Compound, Functional, Remark, Result
a-Nd0.6Sc0.4O1.5/GaN insulator-semiconductor interface, r²SCAN with hybrid band edges, a learned potential made the glass; this method failed a lab check: barrier for electrons; 4f levels left out, conduction band offset (Nd0.6Sc0.4O1.5 minus GaN) 1.579 eV
P63/mmc BN(0001) on P-4m2 InGaSb2(100) [zincblende (110)], r²SCAN+rVV10 with HSE06 band edges, -, valence-band edge of BN above that of InGaSb2 -2.68 eV; conduction-band edge of BN above that of InGaSb2 2.72 eV
ZnS0.5Te0.5/Hg0.5625Zn0.4375S on ZnSe(001), HSE06 + spin-orbit coupling, -, conduction-band edge of Hg0.5625Zn0.4375S above that of ZnS0.5Te0.5 -1.496 eV; valence-band edge of ZnS0.5Te0.5 above that of Hg0.5625Zn0.4375S 0.747 eV; computed band gap of ZnS0.5Te0.5 2.149 eV; computed band gap of Hg0.5625Zn0.4375S 1.400 eV
ZrGe(110)/Zn2V2O7(021) junction, r²SCAN+rVV10, this method failed a lab check: work of separation, work of interfacial separation 1.61 J m-2
Ni3Sn4(001)/PbClF(001) interface, r²SCAN+rVV10 with HSE06 band edges, this method failed a lab check: a barrier's change between two metals on one substrate, p-type Schottky barrier height 2.89 eV
GaAs(001) covered by RhO2, r²SCAN with HSE06 band edges, this method failed its lab check, n-type Schottky barrier height 1.20 eV; p-type Schottky barrier height 0.03 eV
"AlAs/In0.125Ga0.875P0.875Sb0.125 heterojunction, coherently strained to (001)-oriented GaAs", HSE06 + spin-orbit coupling, -, conduction-band edge of In0.125Ga0.875P0.875Sb0.125 above that of AlAs 0.153 eV; valence-band edge of AlAs above that of In0.125Ga0.875P0.875Sb0.125 -0.459 eV; computed band gap of AlAs 1.971 eV; computed band gap of In0.125Ga0.875P0.875Sb0.125 1.665 eV
VNi3(001)/ScNbO4(010) interface, r²SCAN+rVV10 with HSE06 band edges, this method failed a lab check: a barrier's change between two metals on one substrate, n-type Schottky barrier height 1.23 eV; p-type Schottky barrier height 3.90 eV
Pb on InP(001), r²SCAN, -, interfacial energy 0.53 J m-2
P63mc MoN(10-10) on F-43m VFeSb(100), r²SCAN+rVV10 with HSE06 band edges, this method failed a lab check: a barrier's change between two metals on one substrate, n-type Schottky barrier height 0.78 eV; p-type Schottky barrier height 0.66 eV
N-terminated diamond(111) covered by V2B3, r²SCAN, -, interfacial energy 4.17 J m-2
AlP(001) covered by Ti3Ir, r²SCAN, -, interfacial energy 0.47 J m-2
Mg3Sb2(0001)/InSbS3(001) junction, r²SCAN+rVV10 with HSE06 band edges, -, valence-band edge of Mg3Sb2 above that of InSbS3 2.17 eV; conduction-band edge of Mg3Sb2 above that of InSbS3 0.53 eV
TaRu(101)/BaZrO3(100) junction, r²SCAN+rVV10, this method failed a lab check: work of separation, work of interfacial separation 2.44 J m-2
amorphous Zn0.6La0.4O1.2 on Si, r²SCAN with hybrid band edges, a learned potential made the glass; this method failed its lab check, conduction band offset (Zn0.6La0.4O1.2 minus Si) 0.856 eV; valence band offset (barrier for holes from Si into Zn0.6La0.4O1.2) 2.334 eV
Ba3V2O8(01-12)/cubic GaN(110) junction, r²SCAN+rVV10, -, work of interfacial separation 1.02 J m-2; shortest nearest-neighbor distance across the interface 1.99 Å; interface dipole potential step ΔV -2.49 eV